The band of the skeletal bend at Mo bonded to Cl and four O (mixed with the skeletal bend at Ga bonded to Cl and three O; one mode per cell) at the reacting site after the step MoO2Cl2 → MoO2Cl* + Cl* on adsorbate-free β-Ga2O3(010) surface (1.4 nm² cell) was studied in r²SCAN+rVV10 (remark: such values missed their lab check in r2SCAN+rVV10; other bonds also changed, which the equation doesn't show; the product may have lower forms; less sure, as it couples to atoms that were held), where its harmonic frequency equals 452 1/cm.

diffusion of Mo through the fcc Rh lattice was studied in DFT (r2SCAN) (remark: this method missed its lab check), where its activation energy for migration of the Mo–vacancy pair on Rh sites equals 2.20 eV.

Within r²SCAN+rVV10, the band of the bend of SiH bonded to three Si (4 modes per cell) at the reacting site after the step SiHCl3(g) → SiHCl2* + Cl* (at two neighbouring top atoms (bare Si and bare Si)) on otherwise hydrogen-terminated Si(111) surface (1.2 nm² cell) (remark: not checked against measurements; the product may have lower forms) is found to have an IR band intensity per simulation cell (electric field along the surface normal) of 0.0 km/mol.

Sb-substituted GaN (P63mc, N-site dopant fraction 1.39%, dopant density 6.1×10²⁰ cm⁻³) (periodic array of neutral dopants, at the undoped r2SCAN lattice, no spin-orbit coupling) was studied in LAK on r²SCAN geometries (remark: the same calculation in HSE06 missed its lab check; other states lie between the host-like edges), where its calculated bandgap shift upon doping, measured between the host-like band edges equals 0.127 eV.